Within PBE0-D3(BJ)//ωB97X-D3(BJ), gaseous BFBr2 (name: dibromofluoroborane) (remark: not checked against measurements) is found to have an adiabatic electron affinity of 0.59 eV and an anion vertical detachment energy of 2.04 eV.

gaseous SnH3Et (name: ethyltrihydridotin) was studied in CCSD(T)//ωB97X-D3(BJ) (remark: not checked against measurements; the ion is at best metastable), where its adiabatic electron affinity equals -0.61 eV and its anion vertical detachment energy equals 0.79 eV.